Q: What does DFT (LDA) give for TiW₂C₂ in Immm, orthorhombic?
A: The near-Fermi-level density of states (DOS, window half-width ≈ 0.2 eV) is 0.398 states/eV per atom.

Q: What does optB88-vdW give for MgPt₂In in I4/mmm, tetragonal ((001) in-plane biaxial strain of -1.5%)?
A: The near-Fermi-level density of states (DOS, window half-width ≈ 0.2 eV) is 0.246 states/eV per atom, the mean magnitude of the group velocity on the Fermi surface is 10.15 10⁵ m/s, the total energy per atom referenced to zero strain is 3.965 meV/atom and the mean biaxial stress (tension positive) is -2.781 GPa.

Q: What does BEEF-vdW give for Ta2Mo3VC3 in P3m1?
A: The near-Fermi-level density of states (DOS, window half-width ≈ 0.2 eV) is 0.480 states/eV per atom.

Task: estimate the DFT-PBEsol result for Fe5Si in Cmmm (remark: doubtful: it relaxed to a cell whose proportions differ from the given one's by over 8%).
Answer: near-Fermi-level density of states (DOS, window half-width ≈ 0.2 eV) 0.807 states/eV per atom, spin polarisation in the vicinity of the Fermi level 20.21 %, VRH shear modulus G 114.9 GPa, VRH Young's modulus 297.1 GPa, max. atomic spin moment ms 2.257 μB and ν_VRH 0.293

Task: estimate the DFT-HSE06 result for PdSn in P6₃/mmc, hexagonal.
Answer: near-Fermi-level density of states (DOS, window half-width ≈ 0.2 eV) 0.340 states/eV per atom and mean magnitude of the group velocity on the Fermi surface 10.51 10⁵ m/s

Task: estimate the DFT-r2SCAN result for TiZn₂Si in P4/mmm, tetragonal ((001) in-plane biaxial strain of +2%).
Answer: near-Fermi-level density of states (DOS, window half-width ≈ 0.2 eV) 0.282 states/eV per atom, mean magnitude of the group velocity on the Fermi surface 6.599 10⁵ m/s, total energy per atom referenced to zero strain 9.441 meV/atom and mean biaxial stress (tension positive) 5.087 GPa

Task: estimate the vdW-DF3-opt2 result for CsNaCd₂Sb₂ in P3̄m1, trigonal.
Answer: near-Fermi-level density of states (DOS, window half-width ≈ 0.2 eV) 0.068 states/eV per atom

Task: estimate the vdW-DF2 result for ScHfGa₆ in P4/mmm, tetragonal (remark: doubtful).
Answer: near-Fermi-level density of states (DOS, window half-width ≈ 0.2 eV) 0.385 states/eV per atom

Task: estimate the DFT (LDA) result for Ta2WMoP4 in P3m1.
Answer: near-Fermi-level density of states (DOS, window half-width ≈ 0.2 eV) 0.431 states/eV per atom

Task: estimate the DFT-r2SCAN result for ZrW₂C in P6₃/mmc, hexagonal.
Answer: near-Fermi-level density of states (DOS, window half-width ≈ 0.2 eV) 0.688 states/eV per atom

Task: estimate the DFT (LDA) result for hexagonal InFeO₃ (under 3 GPa) (remark: not the ground state).
Answer: near-Fermi-level density of states (DOS, window half-width ≈ 0.2 eV) 0.633 states/eV per atom, spin polarisation in the vicinity of the Fermi level -83.55 % and max. atomic spin moment ms 2.229 μB

Task: estimate the DFT (LDA) result for rhombohedral Sb in R-3m (+0.5% biaxial strain in the (11-20) plane) (remark: doubtful: the k-mesh, or the interpolation on it, may be too coarse).
Answer: near-Fermi-level density of states (DOS, window half-width ≈ 0.2 eV) 0.073 states/eV per atom